First-principles data

- NbN(100), starting from the clean surface, with 2.6 N per nm² each exchanged for 3 Cl, in-plane supercell area: 0.78 nm2: rev-vdW-DF2//r2SCAN+rVV10 E_vac − EF 6.00 eV, change in surface work function compared with the surface before modification 2.44 eV
- molybdenum phosphide (space group #187), freestanding 0.65 nm thick membrane with (11-20) surface orientation, made, thickness: 4 atomic layers, adsorbate: F (ordered, top side only), coverage: 5.6 atoms/nm²: PBEsol on rescaled r2SCAN geometries (remark: this method missed its lab check on elements' work functions) WF (avg. of top and bottom faces) 5.32 eV
- F adsorbed on clean ZrN(100), coverage 4.8 nm⁻², in-plane supercell area: 0.84 nm2: RPBE//r2SCAN+rVV10 E_vac − EF 5.08 eV, change in surface work function compared with the surface before modification 2.96 eV
- initially clean Co(0001) after adsorption of 19.0 H atoms per nm², in-plane supercell area: 0.63 nm2: RPBE//r2SCAN+rVV10 (remark: r2SCAN+rVV10 missed its lab check on level shifts) E_vac − EF 4.71 eV, change in surface work function compared with the surface before modification -0.12 eV
- initially clean Mo(100) after adsorption of 5.1 Br atoms per nm², in-plane supercell area: 0.79 nm2: rev-vdW-DF2//r2SCAN+rVV10 (remark: r2SCAN+rVV10 missed its lab check on level shifts; r2SCAN+rVV10's magnetism here may be an artefact) E_vac − EF 4.68 eV, change in surface work function compared with the surface before modification 0.32 eV
- tantalum carbide (space group #225), freestanding 0.89 nm thick membrane with (100) surface orientation, made, 4-layer slab: RPBE on rescaled r2SCAN geometries (remark: this method missed its lab check on elements' work functions) electron work function 3.37 eV
- an adlayer of MoCp on Si-terminated Mo5Si3(110), 1.68 nm² cell: rev-vdW-DF2 (remark: at best metastable in rev-vdW-DF2; a forced packing, past saturation) φ (coverage 5.4 nm⁻²) 4.02 eV, q_Bader per adsorbate (average, 5.4 nm⁻²) 0.08 e
- initially clean Ir(100) after adsorption of 3.4 Cl atoms per nm², in-plane supercell area: 1.18 nm2: rev-vdW-DF2//r2SCAN+rVV10 (remark: r2SCAN+rVV10 missed its lab check on level shifts) E_vac − EF 5.56 eV, change in surface work function compared with the surface before modification -0.25 eV
- adsorbate layer of NO on NiAl(100) with Al termination, periodic surface cell of 1.0 square nanometres: rev-vdW-DF2 φ (coverage 1.0 nm⁻²) 4.43 eV, q_Bader per adsorbate (average, 1.0 nm⁻²) -2.46 e, φ (coverage 3.0 nm⁻²) 4.77 eV, q_Bader per adsorbate (average, 3.0 nm⁻²) -2.43 e, φ (coverage 6.0 nm⁻²) 4.76 eV, q_Bader per adsorbate (average, 6.0 nm⁻²) -2.43 e
- Pd2Al3 (space group #164), isolated [0001] wire in vacuum, 0.63 nm in diameter,, Al6Pd4 per period, 10 atoms in total: RPBE on rescaled r2SCAN geometries (remark: this method missed its lab check on elements' work functions; counted from a Fermi level inside its gap) electron work function 4.26 eV
- zirconium trialuminide (space group #139), freestanding 0.83 nm thick membrane with (101) surface orientation, made, D0₂₃, 17 atomic layers, symmetric Al termination, cleaved 0.49 Å above the next Al plane: r²SCAN (remark: this method missed its lab check on elements' work functions) electron work function 4.67 eV
- WC (space group P-6m2), free-standing 1.28 nm thick (0001) film, 9 atomic layers, both faces W-terminated, with 6.8 Cl atoms/nm² adsorbed in an ordered layer on the top face: RPBE on rescaled r2SCAN geometries (remark: this method missed its lab check on elements' work functions) WF (avg. of top and bottom faces) 4.11 eV
- titanium disilicide (space group #70), freestanding 1.24 nm thick membrane with (111) surface orientation, made, shortest axis a, longest axis c, slab of 20 atomic planes terminated by Si on both sides, cut 0.28 Å above the next Si plane, top face carrying an ordered H layer at 4.4 atoms nm⁻²: r²SCAN (remark: this method missed its lab check on elements' work functions) WF (avg. of top and bottom faces) 4.80 eV
- Mo3Al (space group #223), freestanding 1.18 nm thick membrane with (100) surface orientation, made, 9-atomic-layer film, mixed Al–Mo termination at each surface: r²SCAN (remark: this method missed its lab check on elements' work functions) electron work function 4.67 eV
- adsorbate layer of N(CH3)2 on Ni2Al3(10-11) with Al termination, periodic surface cell of 1.21 square nanometres: rev-vdW-DF2 φ (coverage 0.8 nm⁻²) 3.48 eV, q_Bader per adsorbate (average, 0.8 nm⁻²) -0.90 e, φ (coverage 1.7 nm⁻²) 3.15 eV, q_Bader per adsorbate (average, 1.7 nm⁻²) -0.92 e, φ (coverage 2.5 nm⁻²) 2.97 eV, q_Bader per adsorbate (average, 2.5 nm⁻²) -0.92 e
- individual Cs atom on a free-standing 1H-TaS2 monolayer in which O occupies one S site of the upper S plane, at its adsorption site for approach from above, sheet supercell of 48 atoms: rev-vdW-DF2 work function on the side with the atom 4.70 eV
- one Pb atom on free-standing monolayer 1H-TaS2 with O in place of one S of the upper face, where it lands from above, in a periodic sheet of 48 atoms: rev-vdW-DF2 work function on the side with the atom 5.19 eV
- nickel (space group #225), isolated [100] wire in vacuum, 0.48 nm in diameter,, periodic cell containing 6 atoms: r2SCAN on rescaled PBEsol geometries (remark: this method missed its lab check on elements' work functions) electron work function 4.20 eV
- AuAl2 (space group Fm-3m), free-standing 0.96 nm diameter [100] nanowire, 24 atoms per repeat, as Al16Au8: RPBE on rescaled r2SCAN geometries (remark: this method missed its lab check on elements' work functions) electron work function 4.32 eV
- triniobium aluminide (space group #223), freestanding 0.2 nm thick membrane with (100) surface orientation, made, 1 atomic layer, Al/Nb termination on both faces: PBEsol on rescaled r2SCAN geometries (remark: this method missed its lab check on elements' work functions) electron work function 4.39 eV
- I adsorbed on clean TiN(100), coverage 5.6 nm⁻², in-plane supercell area: 0.71 nm2: rev-vdW-DF2//r2SCAN+rVV10 E_vac − EF 5.53 eV, change in surface work function compared with the surface before modification 2.35 eV
- TaN(100) slab (cubic polymorph), initially bare, with O surface coverage of 7.8 atoms per square nanometre, in-plane supercell area: 0.77 nm2: rev-vdW-DF2//r2SCAN+rVV10 (remark: a rebuilt layer, which a real surface needn't reach; r2SCAN+rVV10's magnetism here may be an artefact; the starting surface has a lower form) E_vac − EF 4.51 eV, change in surface work function compared with the surface before modification 1.00 eV
- Cu2Al3 (space group #164), isolated [2-1-10] wire in vacuum, 0.47 nm in diameter,, Al3Cu2 per period, 5 atoms in total: r²SCAN (remark: this method missed its lab check on elements' work functions; magnetic here, unlike the bulk, perhaps spuriously) electron work function 4.04 eV
- Pt2Al3 (space group #164), isolated [10-10] wire in vacuum, 0.75 nm in diameter,, Al12Pt8 per period, 20 atoms in total: PBEsol on rescaled r2SCAN geometries (remark: this method missed its lab check on elements' work functions; partly reconstructed from the ideal cut; a lower structure may have been missed; counted from a Fermi level inside its gap) electron work function 4.40 eV